ωB97M-V/SMD//B3LYP-D4 gives the aqueous cleavage of the Ge-O bond of GeH2(GeH3)-OH (a cluster model of germanium) by acid hydrolysis with H3O⁺ (3 further explicit waters, etchant at 1 mol/L, associative path) (remark: this method missed its lab check) a ΔG_RC relative to isolated reactants (T = 25 °C) of 15.2 kJ/mol, a Gibbs free energy of the intermediate (adduct) relative to the separated reactants at 25 °C of 19.0 kJ/mol and a Gibbs free energy change from the separated reactants to the product complex at 25 °C of 19.4 kJ/mol. PBE0-D3(BJ)/SMD//B3LYP-D4 predicts that the aqueous reaction in which HF breaks the Ge-Ge bond of the Ge model cluster Ge(OH)F2-GeH3 (with 3 extra explicit water molecules and 1 M etchant, via an associative route) (remark: this method missed its lab check) has a ΔG_RC relative to isolated reactants (T = 25 °C) of 20.0 kJ/mol, an activation free energy ΔG‡ from the isolated reactants to TS1 at 25 °C (H transfer with formation of the Ge-F bond) of 28.5 kJ/mol, a Gibbs free energy of the intermediate (adduct) relative to the separated reactants at 25 °C of 27.1 kJ/mol, a TS2 free energy referenced to the infinitely separated reactants (Ge–Ge bond rupture and H transfer, 25 °C) of 195.6 kJ/mol and a Gibbs free energy change from the separated reactants to the product complex at 25 °C of 36.6 kJ/mol. LDA predicts that Pca2₁ Hf0.25Zr0.75O2 with 6.25% Ca on cation sites, compensated by vacancies on 3.12% of O sites (stress-free, one Zr23Hf7Ca2O62 SQS, most favourable unconstrained ferroelectric reversal path identified in a cell of 32 f.u.) (remark: not checked against measurements) has an energy barrier to polarisation reversal, ΔE_b of 27.0 meV per formula unit. optB88-vdW//rev-vdW-DF2 predicts that CHC(O)CHC(O)O* + O* -> CC(O)CHC(O)O* + OH* on Pt (111) (remark: the same calculation in rev-vdW-DF2 missed its lab check) has a barrier height from the separately adsorbed reactants of 1.51 eV. HSE06 on r2SCAN geometries gives an O atom (neighbours Ga at 1.83 Å (which has 4 O), In at 2.15 Å (4 O), In at 2.15 Å (5 O); 2.47 Å from the defect) at interstitial H (charge -1; as H on metal; nearest metals In at 1.9 Å, In at 2.0 Å, In at 2.7 Å, In at 2.9 Å and In at 3.5 Å) in amorphous In-Ga-Zn oxide (In:Ga:Zn = 4:1:1) (remark: such values missed their lab check; a learned potential made the glass; usually not the lowest form at this charge) a ¹⁷O quadrupole coupling C_Q (eQV_zz/h) of 4.07 MHz and an electric field gradient asymmetry parameter of 0.42. rev-vdW-DF2 predicts that CF3C(O)2CC(CF3)O adsorbed on Ir(100) (remark: this method missed its lab check) has a ΔE_form (ref. H2O(g), CH4(g), HF(g), H2(g)) of 9.19 eV. r²SCAN gives a Hf–La defect pair (HfZr–LaZr) in monoclinic zirconium(IV) oxide (defect charge of -1) a net Bader charge of one oxygen atom located 4.1 Å from the center of the defect, for the higher-valued of 2 kinds of site there of -1.29 e, a Bader partial charge q on one oxygen atom lying 4.8 Å from the defect center of -1.35 e and a Bader partial charge q on one zirconium atom lying 5.1 Å from the defect center of 2.64 e. ωB97M-V//r2SCAN+rVV10 gives the ligand transfer F* + SiCl2(CH3)2 → Cl* + SiFCl(CH3)2, which hands Cl to a top In atom (originally bonded to 3 O and 3 F) on fluorinated bixbyite In2O3(111), with 3.4 F per nm² (1.78 nm² cell) (remark: not checked against measurements; the reagent may bind far more strongly at the surface's O) an E_ads before reaction (negative = bound) of -0.50 eV. HSE06 gives Co substituting for La (CoLa) in hexagonal lanthanum sesquioxide (S = 3/2 center, net charge -1, symmetry ~C3v) a spin population summed over all Co atoms of 2.73 electrons, a spin population summed over all La atoms of 0.02 electrons and a spin population summed over all O atoms of 0.25 electrons. optB88-vdW on rev-vdW-DF2 geometries predicts that an ordered monolayer of the thiol C11H25NS (R-SH → RS* + ½ H2, R = 11-aminoundecyl) on clean Al(111) (remark: this kind of calculation missed its lab check) has an optimal packing density among 3.63, 4.15 and 4.84 (lowest energy per molecule) of 3.63 molecules/nm². r2SCAN+rVV10 predicts that the removal of one surface atom as ZrBr(g) on Br-adsorbed ZrN(100) (θ = 7.2 Br/nm², initially adsorbate-free surface) (0.84 nm² slab cell) (remark: not checked against measurements; an upper bound) has a ΔE_rem (minimum over sites found, any ligands supplied by the surface) of 7.95 eV. rev-vdW-DF2 predicts that a 6-atom Pd cluster on the bare GaAs(110) surface (unreacted on the surface) (remark: the same calculation in r2SCAN+rVV10 missed its lab check; an atom lies within the surface; a larger cell may hold a lower, longer shape; rests on an intact structure that is metastable against reacting with the surface; the flat form isn't level) has an energy difference between heaped or upright and flat-lying structures (former minus latter) of -0.54 eV. r²SCAN gives an O atom (bonded to 2 Ga and 1 Zn; to 3 Ga and 1 Zn without the defect; 2.84 Å from the defect) at an O vacancy (charge +2; the missing O was bonded to 2 Ga and 1 Zn; nearest metals Zn at 2.1 Å, Ga at 2.1 Å, Ga at 2.5 Å, Ga at 3.1 Å and Ga at 3.7 Å) in Ga-Zn-O in the amorphous phase (Ga:Zn at. ratio 1:1) (remark: not checked against measurements; a learned potential made the glass; includes a lasting rearrangement of the glass; without the cell's charged background, about 0.2 eV higher per unit of positive charge; with the core hole its sign may differ) an initial-state O 1s core-level shift (CLS) from the mean O binding energy in the defect-free film of 0.21 eV and an initial-state O 1s core-level binding energy shift relative to the same atom in the defect-free structure of 0.14 eV. r2SCAN on r2SCAN+rVV10 geometries predicts that the reaction Se-Se + HBr → Se-Br + H-Se of one molecule with one Se-Se bond in vitreous GeSe2 (at one 2.34 Å bond picked for a low transition state and for a low product, with the attacked Se bonded to 1 Se and 1 Ge, and the leaving Se to 1 Se and 1 Ge at an angle of 101° to the bond) (remark: the same calculation in r2SCAN+rVV10 missed its lab check on reaction energies; a learned potential made the glass; counted from a lower form of the glass) has an overall reaction energy from the free gas molecule and guest-free glass to the product (negative if downhill) of 0.17 eV. r2SCAN+rVV10 gives a shorted capacitor of polar (Pca21) ZrO2 (001) between RuAl(110) electrodes (8 cation planes thick, CsCl-type RuAl strained to fit the film, abrupt single-domain model, polarization counted from cubic fluorite, polarized from bottom to top, with one O moved from the film's outermost layer into the electrode at the top interface, one per 80 Å², neutral cell) (remark: this method missed its lab check; includes a change in the film far from the defect; includes a slide or shear of the stack) a ΔE for O transfer (film → electrode) of 1.96 eV. r2SCAN+rVV10 predicts that a C atom (bonded to O and Mo; one of 6 alike) of intact adsorbed Mo(CO)6 on fluorinated monoclinic HfO2(001) surface with 7.6 bridging F atoms per nm² (adsorption density 0.95 nm⁻²) (remark: one of several forms of this termination; the surface is metastable, as it has a lower form) has a length of the C–O bond of 1.14 Å, a length of the C–Mo bond of 2.07 Å and a height along the surface normal, measured from the adsorbate-free slab's topmost heavy atom of 4.6 Å. PBEsol on rescaled r2SCAN geometries gives B at a vacancy trap site in W (wolfram) in Pm-3n (energetically favoured W site, B bonded to 8 W, with vacancy creation, precursor B2H6 releasing H2 as B source) (remark: not checked against measurements) a solution energy E_sol excluding zero-point energy of 2.41 eV and an energy of solution corrected for zero-point vibrations using r2SCAN frequencies of 2.04 eV. HSE06 gives C on Si's site next to Ge on Si's site in β-Si3N4 in P63/m (charge +1, spin 1/2, about C1 symmetry, nucleus: N with 2 Si at 1.73 to 1.74 Å and 1 Ge at 1.82 Å, 2.74 Å from the atom with the most spin) an isotropic part of the nitrogen-14 hyperfine tensor of 8.48 MHz, a ¹⁴N anisotropic hyperfine constant b (A∥ = a + 2b) of 4.66 MHz, a ¹⁴N nuclear quadrupole coupling constant of -2.28 MHz, an asymmetry parameter η of 0.72, a spin density integrated over the atom's Voronoi cell of 0.080 electrons and a local s-channel spin population (PAW-sphere projection) of 0.004 electrons. ωB97M-V//ωB97X-D3(BJ) gives gaseous W(CO)5(NMe3)⁺ (cation of: pentacarbonyl(trimethylamine)tungsten) a ground-state spin multiplicity (2S + 1) of 2. optB88-vdW//rev-vdW-DF2 gives the reaction Ti(CH3)Cl3* + SiI3* → Ti(CH3)Cl2* + SiClI3* on Si/Ti-terminated Ti5Si3(0001) (remark: this method puts whole depositions too far uphill; the program warned about an electronic state; an adsorbed state has a lower form, perhaps behind a barrier; a pose with a barely broken bond is lower) an energy change of the surface reaction, each species adsorbed on its own of 1.52 eV. optB86b-vdW on r2SCAN geometries predicts that Ga in an interstitial position (Ga_i) in Ta5N6 in P6_3/mcm (remark: not checked against measurements) has an E_sol(Ga) vs. bulk Ga of 3.00 eV. DD-PBE0 on r2SCAN geometries gives Y dissolved interstitially in a-SiCN:H with 21% H (E_F = E_g/2 above the VBM) (remark: not checked against measurements; the glass is a bond-switching model; the guest binds to a flaw of the glass in some cells) a preferred charge state of 1 e. r²SCAN gives one chlorine atom introduced into the amorphous Ta4N5 structure (energetically preferred site at half saturation, equilibrated with an ideal Cl2 gas reservoir, averaged over cells) (remark: not checked against measurements; a most stable site has a host atom moved to another place, and a lower one may have been missed; a cell of the glass isn't fully settled; a learned potential made the glass) a log₁₀ P (gas pressure P in bar) at 25 °C of -28.9, a log₁₀ P (gas pressure P in bar) at 100 °C of -21.3 and a log₁₀ P (gas pressure P in bar) at 400 °C of -7.8. RPBE predicts that an O vacancy near the SiO2 interface on the polar faces of 4H-SiC (model 3) (0.6 Å into the amorphous SiO2 from interface 2, the C face, (000-1), of 4H-SiC against SiO2, total charge 0, reaction: Si-C + HF → Si-F + H-C) (remark: one path at one site in one model; may include a change elsewhere in the stack; not checked against measurements) has an IS energy referenced to the separated reactants, neutral site and gas-phase HF of 0.40 eV, a relative energy of the transition state (zero: separated neutral site and HF gas molecule) of 2.98 eV and an energy of the reaction-path end point relative to the neutral site and HF at infinite separation of -0.31 eV. r2SCAN-D4//ωB97X-D3(BJ) predicts that the gas-phase dissociation MgCp(iPr) → MgCp + iPr (remark: not checked against measurements) has a bond dissociation energy at 0 K of 1.88 eV. ωB97M-V/SMD//B3LYP-D4 gives the aqueous cleavage of the Si-O bond of SiF-O at a bridgehead of the cage Si(OSiH2O)3SiH (a cluster model of SiO2) by HF with H3O⁺ (explicit solvation by 3 extra waters, 1 molar etchant in preassociated form, associative channel) (remark: this method missed its lab check) an electronic energy of the reactant complex relative to the isolated reactants of -28.9 kJ/mol, a ΔE_elec of TS1 (Si–F formation, H transfer) vs. separated reactants of -12.0 kJ/mol, a relative electronic energy of the first intermediate (adduct, separated reactants = 0) of -22.5 kJ/mol, an electronic energy of TS2 (H transfer) relative to the separated reactants of -20.3 kJ/mol, an electronic energy change on forming the second intermediate (an adduct) from the isolated reactants of -26.5 kJ/mol and a ΔE(TS3, Si–O cleavage) relative to isolated reactants of -26.0 kJ/mol. PBEsol gives the band of the rock of CH3 bonded to Si (mixed with the antisymmetric Si-C stretch of CH3 bonded to Si; the 3rd highest in wavenumber of 3 such; 2 modes per cell) at the reacting site before the step O-SiMe3* + AlMe3 → O-AlMe2* + SiMe4 (earlier: SiMe3(NMe2) binds at O-H and loses NMe2 as HNMe2) on alpha-cristobalite SiO2 (101) surface carrying 4.9 × 10¹⁴ single silanols/cm² (1.6 nm² per periodic cell) (remark: not checked against measurements; less sure, as it couples to atoms that were held; rough, from few k-points) an infrared intensity per cell, sum of the two in-plane polarizations of 33 km/mol. LAK ΔSCF on r2SCAN geometries predicts that a Ga atom (with a share of the trapped electrons; neighbours O at 1.89, 1.89 and 1.91 Å; nearest metal Ga at 2.38 Å; 1.74 Å from the defect) at an O vacancy holding one H (charge -1; as H on metal; the missing O was bonded to 2 Ga and 1 Zn; nearest metals Ga at 1.5 Å, Ga at 1.7 Å, Zn at 2.3 Å, Ga at 3.2 Å and Ga at 3.3 Å) in amorphous In-Ga-Zn-O (In:Ga:Zn = 1:3:2) (remark: not checked against measurements; a learned potential made the glass; metals trap two of the electrons, and in HSE06 such forms are almost never as stable as charge +1; without the cell's charged background, about 0.2 eV higher per unit of positive charge) has an E_B(Ga 2p) − ⟨E_B(Ga 2p, defect-free film)⟩ of -0.45 eV. transition-state theory on ωB97M-V//r2SCAN+rVV10 gives the ligand transfer F* + Zn(CH3)2 → CH3* + ZnF(CH3), which hands CH3 to the added Al atom (originally bonded to 5 F) on α-AlF3(01-12) + 1 AlF3 (1.92 nm² slab cell) (remark: r2SCAN+rVV10 missed its lab check on barriers; the products lie above the transition state) a log10 of the rate per vacant site in s⁻¹ for barrier crossing from the gas phase, 1 Torr and 150 °C of -4.1, a log10 of the rate per vacant site in s⁻¹ for barrier crossing from the gas phase, 1 Torr and 250 °C of -3.0, a log10 of the rate per vacant site in s⁻¹ for barrier crossing from the gas phase, 1 Torr and 350 °C of -2.2, a log10 of the surface reaction rate constant in s⁻¹ at 150 °C, from the adsorbed state of -2.5, a log10 of the surface reaction rate constant in s⁻¹ at 250 °C, from the adsorbed state of 0.6 and a log10 of the surface reaction rate constant in s⁻¹ at 350 °C, from the adsorbed state of 2.8. r²SCAN gives an In atom (with a share of the trapped electrons; neighbours O at 2.13, 2.20, 2.24, 2.25 and 2.36 Å; nearest metal Ga at 2.97 Å; 2.1 Å from the defect) at an O vacancy with one H 2.4 Å away (charge -1; as H on metal; the missing O was bonded to 3 In and 1 Ga; the metals nearest to the vacant site are Ga at 1.4 Å, In at 1.9 Å, In at 2.1 Å, In at 2.5 Å and Ga at 3.4 Å) in amorphous-phase InGaZnO4 (remark: not checked against measurements; a learned potential made the glass; it may ionize in a larger cell; metals trap two of the electrons, and in HSE06 such forms are almost never as stable as charge +1; without the cell's charged background, about 0.2 eV higher per unit of positive charge; with the core hole its sign may differ) an initial-state In 1s core-level shift (CLS) from the mean In binding energy in the defect-free film of 0.08 eV and an initial-state In 1s core-level binding energy shift relative to the same atom in the defect-free structure of 0.31 eV. DD-PBE0 on HSE06 geometries predicts that a Si–vacancy defect pair (SiHf–VO) in zircon-type hafnium(IV) silicate (spin-1/2 center with charge -1 and roughly C1 symmetry) has a spin population summed over all Hf atoms of 0.02 electrons, a spin population summed over all O atoms of 0.32 electrons and a spin population summed over all Si atoms of 0.66 electrons. PBEsol on r2SCAN+rVV10 geometries predicts that wurtzite AlN with Cd replacing Al at the 180° domain wall on (11-20) (armchair inversion domain boundary, charge state -1, one defect per 107 Å² of wall area) (remark: not checked against measurements; uncorrected for its images' field, which can attract the wall) has an E_bind (defect–wall, positive when attractive) of 0.024 eV and an absolute energy difference between the two domains of 0.000 eV.